DFT results

monoclinic gallia, nitrogen in an interstitial position (N_i), N↑ − N↓ equivalent to 1 μB at q = +2 and 2 μB at q = +1, higher-lying local minimum at q = +2 by r²SCAN (remark: from an extrapolated curve; such barriers missed their lab check, and real ones can be far lower) -> classical capture barrier from the configuration-coordinate curves (electron capture at charge +2) 0.22 eV, Marcus capture barrier (electron capture at charge +2) 0.20 eV